At the DFT (r2SCAN) level, trigonal Cu2O2Zn (P3_121, trigonal) shows a magnetic moment per atom of 0.00 μB/atom.

At the DFT (r2SCAN) level, MgBe2(PO4)2 (P-31c) shows a magnetic moment per atom of 0.00 μB/atom.

According to DFT (r2SCAN), HgZnGa3As3Se2 (Cc) has a magnetic moment per atom of 0.00 μB/atom.

At the DFT (r2SCAN) level, tetragonal BeLi5O8SiV (P-42m, tetragonal) shows a magnetic moment per atom of 0.00 μB/atom.

At the r2SCAN+U level, tetragonal O4RhV (I4_1md, tetragonal) shows a magnetic moment per atom of 0.00 μB/atom.

At the DFT (r2SCAN) level, tetragonal Pd2Si (I4/mmm, tetragonal) shows a magnetic moment per atom of 0.00 μB/atom.

According to DFT (r2SCAN), monoclinic CoNiSi2 (P2_1/m, monoclinic) has a magnetic moment per atom of 0.00 μB/atom.

According to r2SCAN+rVV10, RbBa2Ni5Ge5 (P4/nmm) has a magnetic moment per atom of 0.00 μB/atom.

According to DFT (r2SCAN), monoclinic RuTaTe4 (C2/m, monoclinic) has a magnetic moment per atom of 0.00 μB/atom.

According to DFT (r2SCAN), cubic Cu3Po4Ta (P-43m, cubic) has a magnetic moment per atom of 0.00 μB/atom.

At the DFT (r2SCAN) level, V4AlC3 MAX phase (P63/mmc) shows a magnetic moment per atom of 0.00 μB/atom.

At the DFT (r2SCAN) level, WB2O6 (P2/c) shows a magnetic moment per atom of 0.00 μB/atom.

At the DFT (r2SCAN) level, BeAl2O4 (Imma) shows a magnetic moment per atom of 0.00 μB/atom.

According to r2SCAN+rVV10, BaCuAs (P63/mmc) has a magnetic moment per atom of 0.00 μB/atom.

At the r2SCAN+U level, orthorhombic CrO3Y shows a magnetic moment per atom of 0.00 μB/atom.

At the DFT (r2SCAN) level, cubic Cu3Ir4O12 (Im-3, cubic) (remark: the magnetic order is undecided) shows a magnetic moment per atom of 0.27 μB/atom.

At the DFT (r2SCAN) level, triclinic AlN32RuSi14 (P1, triclinic) shows a magnetic moment per atom of 0.00 μB/atom.

At the HSEsol level, rhombohedral BaK2O4Ra2 (R-3m, rhombohedral) shows a magnetic moment per atom of 0.00 μB/atom.

At the DFT (r2SCAN) level, tetragonal CdCu3In3MgS16Si4 (P-4, tetragonal) shows a magnetic moment per atom of 0.00 μB/atom.

According to r2SCAN+rVV10, monoclinic RbS2Sb (C2/c, monoclinic) has a magnetic moment per atom of 0.00 μB/atom.

At the r2SCANh level, Zn5Ti4Ta2O18 (R-3) shows a magnetic moment per atom of 0.00 μB/atom.

At the DFT (r2SCAN) level, rhombohedral Mg2O6PbZr (R3, rhombohedral) shows a magnetic moment per atom of 0.00 μB/atom.

At the r2SCAN+rVV10 level, rhombohedral Ag3S6Ti2 (R-3, rhombohedral) shows a magnetic moment per atom of 0.00 μB/atom.

At the DFT (r2SCAN) level, orthorhombic Ir2MoRe (Pmm2, orthorhombic) shows a magnetic moment per atom of 0.00 μB/atom.

According to DFT (r2SCAN), monoclinic Bi3Nb12O36Ru (Pm, monoclinic) (remark: the magnetic order is undecided) has a magnetic moment per atom of 0.10 μB/atom.

At the HSE06+D3 level, CuAlCl4 (Pbca) shows a magnetic moment per atom of 0.00 μB/atom.

At the r2SCAN+rVV10 level, cubic In2IrLi (Fm-3m, cubic) shows a magnetic moment per atom of 0.00 μB/atom.

According to DFT-PBEsol, Ca3MoO6 (R-3) has a magnetic moment per atom of 0.00 μB/atom.

According to DFT (r2SCAN), hexagonal InMg2Pt (P6_3/mmc, hexagonal) has a magnetic moment per atom of 0.00 μB/atom.

At the hybrid DFT (HSE06) level, CaInI3 (Pnma) shows a magnetic moment per atom of 0.00 μB/atom.

At the r2SCAN+rVV10 level, trigonal Hf4Se7Te (P3m1, trigonal) shows a magnetic moment per atom of 0.00 μB/atom.

According to r2SCAN+rVV10, HfTe5 (Cmcm) has a magnetic moment per atom of 0.00 μB/atom.